{"compound": "W(001)/Hf0.5Zr0.5O2 (orthorhombic)/W(001) + 6.0 O/nm²", "system": "Zr atom (bonded to 7 O at 2.08 to 2.60 Å; 3.4 Å from the defect's centre; 2.9 Å into the orthorhombic Hf0.5Zr0.5O2 from the electrode's outer plane that the polarization points towards) at H on O's site (1.1 Å outside the electrode's outer plane that the polarization points towards) in a stack", "method": "PBEsol ΔSCF on r²SCAN geometries", "remark": "atoms' shifts narrowly missed their lab check; one small model of the interface; the stack has a lower, rebuilt form; includes a wider rearrangement of the stack; a final state screened by an electron from the metal, up to 1 eV under the poorly screened one; the oxide's binding energies are probably too high", "difference of the Zr 3d binding energy from that of gaseous ZrF4 (the solid's counted from the Fermi level, and the gas's from the vacuum level) [eV]": -9.55}
{"compound": "amorphous ZrO2 between Pt(111) electrodes", "system": "Zr atom (bonded to 5 O at 2.01 to 2.46 Å and 1 Pt at 2.67 Å; 2.5 Å into the amorphous ZrO2 from the electrode's outer plane) in a stack", "method": "LAK ΔSCF on r²SCAN geometries", "remark": "atoms' shifts narrowly missed their lab check; one small model of the interface; the oxide's binding energies are probably too high", "difference of the Zr 3d binding energy from that of gaseous ZrF4 (the solid's counted from the Fermi level, and the gas's from the vacuum level) [eV]": -9.77}